Simulation summary

r2SCAN+rVV10 gives wz-AlN:Zn,Ta with 4.17% Zn and 2.08% Ta as percentages of all cation sites (stress-free, one quasi-random Al45Zn2TaN48 cell) (remark: the same calculation in HSE06 missed its lab check) a calculated electronic band gap (counting any defect levels) of 3.25 eV.

RPBE//rev-vdW-DF2 gives the reaction SiBr2I* → SiBrI* + Br* on Si-terminated tetragonal WSi2(112) (remark: not checked against measurements) a ΔE of reaction with adsorbates at infinite separation of -0.36 eV.

HSE06 on r2SCAN geometries gives an O atom (bonded to 1 In, 1 Ga and 1 Zn; 2.70 Å from the defect) at an O vacancy holding one H (charge +1; as H on metal; the missing O was bonded to 1 In, 2 Ga and 1 Zn; nearest metals Ga at 1.8 Å, Zn at 2.1 Å, In at 2.3 Å, Ga at 2.3 Å and Ga at 3.4 Å) in amorphous form of InGaZnO4 (remark: such values missed their lab check; a learned potential made the glass; the sign means little, as η is near 1) an oxygen-17 quadrupolar coupling C_Q of 4.31 MHz.

r2SCAN on r2SCAN+rVV10 geometries predicts that the reaction P-O + NH3 → P-NH2 + H-O of one molecule with one P-O bond in phosphosilicate glass (PSG) with P:Si = 1:8 (Si32P4O74 model) (at one 1.59 Å bond picked for a low transition state, with the attacked P bonded to 4 O, and the leaving O to 2 P at an angle of 132° to the bond) (remark: barely checked against measurements; the glass is a bond-switching model; probably about 0.2 eV too low, to judge by coupled cluster on molecules; the highest of 2 saddles; a higher saddle may lie on the way) has a barrier height ΔE‡ relative to the infinitely separated molecule and glass of 1.28 eV and a reaction barrier measured from the molecule's most stable state beside the bond of 1.41 eV.